First-principles data

At the PBEsol level, the neutral Sn vacancy in ordered Sn₀.₂₅Ge₀.₇₅ (Cmcm) (supercell size: 32 atoms, chemical potential limit: Ge-rich) shows a defect formation energy of 2.56 eV.
According to r2SCAN, substitutional Zn on the Pt site in RhPt₃Al₄ (R3) (1 in every 12 substituted) has a substitution energy of 1.25 eV.
According to HSE06, Pb₂Ge₈SeS₃Te₆ (Cm) (remark: doubtful: it includes the strain energy of another functional's geometry) has an energy of mixing from PbGe4S2Te3 and PbGe4Se2Te3 in the Cm structure of 0.629 meV/atom.
At the HSE06 level, ScPtSn (P6₃mc) shows a density of states within about 0.2 eV of the Fermi level of 0.559 states/eV per atom.
At the PBEsol level, Pd6Ge2Sb (P-62m) shows a volume of 15.4 Å³/atom.
At the HSE06 level, Co3CuAl4 (P2/m) shows a density of states within about 0.4 eV of the Fermi level of 0.277 states/eV per atom.
At the MACE-MPA-0 (machine-learned potential) level, Pd₅PbBi (P4/mmm) shows a volume of 19.1 Å³/atom.
According to r²SCAN+rVV10, a neutral Si interstitial in Ti5GeSi2 (Ama2) (32-atom cell) has a density of states within about 0.4 eV of the Fermi level of 0.620 states/eV per atom.
Experiment gives HfO2 (amorphous) a band gap of 5.7 eV (electron energy loss spectroscopy). At the HSE06 level, orthorhombic-II hafnium oxide shows a computed widest gap near the Fermi level of 4.910 eV and a computed gap between filled and empty levels of 4.910 eV.
According to HSE06, CuHg₂AlSe₄ (I4̄) has a volume of 25.4 Å³/atom.
At the r2SCAN level, the MnSbS₂Cl(0 1 0) surface (Pnma) (3.8 Å thick film) (remark: not the ground state) shows an ionization energy of 6.02 eV.
According to SevenNet-0 (machine-learned potential), V₈Al₄CN₃ (P3̄m1) has a shear modulus (Hill average) of 43.10 GPa, a Young's modulus (Hill average) of 120.5 GPa, an elastic constant C11 of 266.7 GPa, an elastic constant C12 of 163.9 GPa, an elastic constant C13 of 158.4 GPa and an elastic constant C33 of 280.9 GPa.
At the HSE06 level, the (001) surface of LaIr4B4 (P42/n) (5.9 Å film) shows a work function of 4.29 eV.
According to r2SCAN, substitutional Mn on the Ni site in WNiAl₂ (Fm3̄m) (Mn doping level: 12.5%) (remark: doubtful) has a net spin moment of the cell of 7.348 μB.
According to r2SCAN, substitutional Sc on the Y site in MgYCu₂ (Fm3̄m) (1 in every 8 substituted) has a substitution energy of -0.06 eV.
At the r2SCAN level, ZrSnSiGeO₈ (I4̄m2) shows a bulk modulus of 209 GPa.
According to PBEsol, Ag3InAl2Se6 (I-4) has an elastic constant C13 of 51.69 GPa, an elastic constant C33 of 69.30 GPa, an elastic constant C44 of 21.65 GPa and a Poisson's ratio (Hill average) of 0.370.
According to PBEsol, the neutral Co vacancy in Fe₄CoPd₂Ni (P4/mmm) (32-site supercell) has a mean outward shift of the defect site's first shell of neighbours of -0.004 Å and a largest shift of a host atom of 0.085 Å.
According to HSE06, a neutral Ag-on-Au antisite (site 3 of 4) in Au₉Ag₂Sn (P4/mmm) (24-site supercell, all Δμ = 0 relative to the elemental phases) (remark: doubtful: it includes the strain energy of another functional's geometry) has a defect formation energy of -0.08 eV.
According to optB88-vdW, WC-type zirconium monotelluride has a density of states within about 0.4 eV of the Fermi level of 0.298 states/eV per atom.
At the PET-OMat-S (machine-learned potential) level, germanium diarsenide (GeAs₂) (C2/m) shows a volume of 20.1 Å³/atom.
According to PET-OMat-S (machine-learned potential), FeCo₄Ni₂Pd (Pm) has a volume of 11.6 Å³/atom.
At the LDA level, Au₃Al (Fmmm) shows a computed band gap of 0.00 eV.
According to HSE06, the double perovskite Sr₂CuOsO₆(1 0 0) surface (5.3 Å thick film) has a computed band gap of 1.60 eV.
At the HSE06 level, La₅FeAg₂ (Pbam) shows a density of states within about 0.4 eV of the Fermi level of 0.906 states/eV per atom.
At the r2SCAN level, Ti2ZnO (Cmcm) shows an energy of formation of -1.47 eV/atom.
At the PBEsol level, N substituting for S in Cs2WSBr5 (I4mm) (1 in 4) shows a substitution energy of 0.44 eV.
At the PBEsol level, a neutral Se vacancy (site 3 of 5) in Mg2Cd4SSe5 (Pm) (48-atom cell, from the pure elements) shows a defect formation energy of 2.76 eV.
At the PET-MAD-S 1.6 (machine-learned potential) level, the RhPt(0 0 1) surface (P4/nmm) (7.7 Å thick film) shows a surface energy of 1.71 J/m2.
According to HSE12s, Ta₅W₃ (R32) (remark: doubtful: it includes the strain energy of another functional's geometry) has an energy of mixing from W and Ta in the Pm-3n structure of 20.32 meV/atom.
According to HSE06, the (100) surface of Au3Ag (I4/mmm) (8.1 Å film) (remark: doubtful: it includes the strain energy of another functional's geometry) has a surface energy of 0.95 J/m2.
According to r2SCAN, LaZrSi (P4/nmm) has a volume of 25.1 Å³/atom.